Simulation summary

Br₆Tl₂Zr in C2/m; PBEsol (remark: without LO-TO splitting); top zone-centre optical mode 222 cm^-1
Cu₂NiPd in R3̄m; SevenNet-l3i5 (machine-learned potential) (remark: without LO-TO splitting); top zone-centre optical mode 270 cm^-1
YScAs in P4/nmm; PET-MAD-S 1.6 (machine-learned potential) (remark: without LO-TO splitting); top zone-centre optical mode 287 cm^-1
Pd₂Si in P4/nmm; PBEsol (remark: without LO-TO splitting); top zone-centre optical mode 449 cm^-1
Co₂FeNi₂ in R3m; PBEsol (remark: without LO-TO splitting); top zone-centre optical mode 291 cm^-1
Ir4Rh3 in I4/mmm; MACE-MPA-0 (machine-learned potential) (remark: without LO-TO splitting); top zone-centre optical mode 206 cm^-1
Au₂MnSn₆ in Immm; PBEsol (remark: without LO-TO splitting); top zone-centre optical mode 190 cm^-1
Co3Pt2Ni4 in C2/m; PBEsol (remark: without LO-TO splitting); top zone-centre optical mode 254 cm^-1
AuAg6Zn2 in C2/m; PET-OMat-S (machine-learned potential) (remark: without LO-TO splitting); top zone-centre optical mode 175 cm^-1
AgGa₂Pd₈ in C2/m; PET-OMAD-S (machine-learned potential) (remark: without LO-TO splitting); top zone-centre optical mode 229 cm^-1
Pd4Sn in Fdd2; PBEsol (remark: without LO-TO splitting); top zone-centre optical mode 212 cm^-1
AtBrMg in C2/m; PET-MAD-S 1.6+D3(BJ) (machine-learned potential) (remark: without LO-TO splitting); top zone-centre optical mode 258 cm^-1
Ir₅Mo₄V in P4/mmm; PBEsol (remark: without LO-TO splitting); top zone-centre optical mode 285 cm^-1
LaPd4Sn2 in P42/mnm; PBEsol (remark: without LO-TO splitting); top zone-centre optical mode 213 cm^-1
HfP₂Sc₂ in P4/mbm; MACE-MPA-0 (machine-learned potential) (remark: without LO-TO splitting); top zone-centre optical mode 260 cm^-1
Au₃Ca₂Pd₂ in C2/m; SevenNet-l3i5 (machine-learned potential) (remark: without LO-TO splitting); top zone-centre optical mode 188 cm^-1
ClCsF₆ in R3̄; PBEsol (remark: without LO-TO splitting); top zone-centre optical mode 589 cm^-1
NiRu₃Y₄ in I4/mmm; PET-OMat-S (machine-learned potential) (remark: without LO-TO splitting); top zone-centre optical mode 216 cm^-1
Br₄Cl₂SeTl₂ in I4/m; MACE-MPA-0 (machine-learned potential) (remark: without LO-TO splitting); top zone-centre optical mode 243 cm^-1
As₄Ga₅Sb in I4̄; PBEsol (remark: without LO-TO splitting); top zone-centre optical mode 258 cm^-1
AlCo₃Ti₂ in Cmmm; PET-OMat-S (machine-learned potential) (remark: without LO-TO splitting); top zone-centre optical mode 334 cm^-1
CaGa₄Ir in Pmma; PBEsol (remark: without LO-TO splitting); top zone-centre optical mode 330 cm^-1
HfMn₄P₂ in P4₂/mnm; PBEsol (remark: without LO-TO splitting); top zone-centre optical mode 486 cm^-1
Ru4RhPt3 in P4mm; PET-OMAD-S (machine-learned potential) (remark: without LO-TO splitting); top zone-centre optical mode 246 cm^-1